Q: What does GFN1-xTB (tight binding) give for B3NP2 [P3m1, no. 156] (-0.75% uniaxial strain along [11-20])?
A: The hole mass (harmonic mean over directions) is 0.370 m_e, the energy relative to the unstrained cell is 0.600 meV/atom and the uniaxial stress, positive in tension is -2.579 GPa.

Q: What does GGA-PBEsol give for Mn2ZrSnO6 [R3] (remark: doubtful)?
A: The hole mass (harmonic mean over directions) is 7.180 m_e.

Q: What does GGA-PBEsol give for Ta2O5 [Pbam] (remark: doubtful)?
A: The hole mass (harmonic mean over directions) is 4.787 m_e.

Task: estimate the GGA-PBE result for high-temperature clinoenstatite (MgSiO3) (+0.5% biaxial strain in the (010) plane) (remark: doubtful).
Answer: hole mass (harmonic mean over directions) 2.829 m_e

Q: What does GGA-PBEsol give for In2GaScN4 [I-4, no. 82] (+1.6% biaxial strain in the (100) plane) (remark: doubtful)?
A: The hole mass (harmonic mean over directions) is 1.688 m_e.

Task: estimate the mBJ result for Sc2AsPO8 [I-4m2, no. 119] (+1.5% biaxial strain in the (001) plane).
Answer: hole mass (harmonic mean over directions) 4.308 m_e

Q: What does r2SCAN+D3(BJ) give for WMo3S6Se2 [Cm, no. 8] (+4.5% biaxial strain in the (100) plane) (remark: doubtful: the gap is so narrow that the bands may be inverted)?
A: The hole mass (harmonic mean over directions) is 0.625 m_e.

Q: What does GGA-PBE give for Al3BN4 [Cm, no. 8]?
A: The hole mass (harmonic mean over directions) is 0.819 m_e.

Q: What does GGA-PBE give for LaF3 [Pnma, no. 62] (+1% uniaxial strain along [100]) (remark: doubtful: the result may have an error that comes from the set-up or the analysis)?
A: The hole mass (harmonic mean over directions) is 9.059 m_e.

Q: What does r2SCAN+rVV10 give for α-B6O (+0.8% uniaxial strain along [1-100]) (remark: doubtful)?
A: The hole mass (harmonic mean over directions) is 0.505 m_e.

Q: What does PBE+D3(BJ) give for MgCdSn2O6 [R3] (+5.4% shear strain between [11-20] and [0001]) (remark: doubtful)?
A: The hole mass (harmonic mean over directions) is 2.282 m_e.

Task: estimate the r²SCAN result for MgLa2TiO6 [P4/mmm, no. 123].
Answer: hole mass (harmonic mean over directions) 1.004 m_e